Calculated properties

formula & space group & theory & remark & result & measured \\
\hline
MoPd$_{3}$ & Pm$\bar{3}$m & PBEsol & - & ρ 11.70 g/cm³; mean nearest-neighbour (NN) spacing 2.752 angstrom; lattice constant a 3.891 angstrom; average of the 12 shortest interatomic distances from the Mo site 2.752 angstrom & - \\
TaNb$_{3}$Pt$_{2}$Si$_{4}$ & Cm & r2SCAN & - & ρ 10.49 g/cm³; mean nearest-neighbour (NN) spacing 2.477 angstrom; lattice constant a 8.606 angstrom; b 5.223 angstrom; cell parameter along the c axis 7.541 angstrom; lattice angle β of the conventional cell 116.0 deg & - \\
Sc$_{2}$MnS & Cmcm & r2SCAN & - & ρ 4.146 g/cm³; mean nearest-neighbour (NN) spacing 2.489 angstrom; lattice constant a 3.916 angstrom; b 20.62 angstrom; cell parameter along the c axis 3.509 angstrom; average of the 9 shortest interatomic distances from the Mn site 2.661 angstrom & - \\
Nb$_{3}$SnTe$_{6}$ & P6$_{3}$22 & r2SCAN & - & ρ 6.556 g/cm³; mean nearest-neighbour (NN) spacing 2.834 angstrom; lattice constant a 6.512 angstrom; cell parameter along the c axis 16.05 angstrom; average of the 3 shortest interatomic distances from the Te site 2.809 angstrom & - \\
NiPdSn$_{2}$ & P2$_{1}$/m & PBEsol & - & ρ 9.630 g/cm³; mean nearest-neighbour (NN) spacing 2.662 angstrom; lattice constant a 5.256 angstrom; b 4.100 angstrom; cell parameter along the c axis 6.823 angstrom; lattice angle β of the conventional cell 109.3 deg & - \\
CuMoF$_{6}$ & P$\bar{3}$ & PBEsol & - & ρ 4.238 g/cm³; mean nearest-neighbour (NN) spacing 1.919 angstrom; lattice constant a 5.303 angstrom; cell parameter along the c axis 13.20 angstrom & - \\
Ir$_{3}$Ni$_{4}$ & C2/m & r2SCAN & - & ρ 15.79 g/cm³; mean nearest-neighbour (NN) spacing 2.538 angstrom; lattice constant a 8.010 angstrom; b 3.678 angstrom; cell parameter along the c axis 5.875 angstrom; lattice angle β of the conventional cell 99.64 deg & - \\
ScYSe$_{3}$ & P2$_{1}$/m & PBEsol & - & ρ 4.798 g/cm³; mean nearest-neighbour (NN) spacing 2.681 angstrom; lattice constant a 6.604 angstrom; b 3.946 angstrom; cell parameter along the c axis 9.975 angstrom; lattice angle β of the conventional cell 99.07 deg & - \\
Mg2Be4Se3Te3 & P3m1 & HSE06 & - & ρ 4.277 g/cm³; mean nearest-neighbour (NN) spacing 2.376 angstrom; lattice constant a 3.979 angstrom; cell parameter along the c axis 19.95 angstrom; average of the 4 shortest interatomic distances from the Mg site 2.608 angstrom & - \\
In3TeSeS2 & P1 & r2SCAN & - & ρ 5.751 g/cm³; mean nearest-neighbour (NN) spacing 2.707 angstrom & - \\
W$_{2}$TiS$_{2}$Se$_{2}$Te$_{2}$ & P3m1 & r2SCAN+D3(BJ) & - & ρ 7.563 g/cm³; mean nearest-neighbour (NN) spacing 2.580 angstrom; lattice constant a 3.306 angstrom; cell parameter along the c axis 20.72 angstrom; average of the 6 shortest interatomic distances from the Ti site 2.773 angstrom & - \\
Nd$_{2}$FeIrO$_{6}$ & P4/mmm & PBEsol & - & ρ 8.997 g/cm³; mean nearest-neighbour (NN) spacing 2.074 angstrom; lattice constant a 3.882 angstrom; cell parameter along the c axis 7.747 angstrom; average of the 6 shortest interatomic distances from the Ir site 1.952 angstrom & - \\
Ag$_{2}$PdAl$_{3}$ & P3m1 & PBEsol & - & ρ 7.047 g/cm³; mean nearest-neighbour (NN) spacing 2.660 angstrom; lattice constant a 2.912 angstrom; cell parameter along the c axis 12.93 angstrom; average of the 12 shortest interatomic distances from the Pd site 2.796 angstrom & - \\
MnMoO$_{4}$ & P4/nbm & r2SCAN & not the ground state & ρ 5.345 g/cm³; mean nearest-neighbour (NN) spacing 1.883 angstrom; lattice constant a 5.257 angstrom; cell parameter along the c axis 4.831 angstrom; average of the 8 shortest interatomic distances from the Mn site 2.290 angstrom & MnMoO4 (α, C2/m): density 4.178 g/cm³ (from lattice constants) \\
Li$_{2}$HgSiSSe$_{3}$ & Cm & HSE06 & - & ρ 4.607 g/cm³; mean nearest-neighbour (NN) spacing 2.320 angstrom; lattice constant a 7.993 angstrom; b 8.082 angstrom; cell parameter along the c axis 6.934 angstrom; lattice angle β of the conventional cell 124.6 deg & - \\
Mn$_{2}$Fe$_{5}$Pd & Imm2 & PBEsol & not the ground state & ρ 9.568 g/cm³; mean nearest-neighbour (NN) spacing 2.382 angstrom; lattice constant a 2.491 angstrom; b 15.95 angstrom; cell parameter along the c axis 4.328 angstrom; average of the 12 shortest interatomic distances from the Pd site 2.528 angstrom & - \\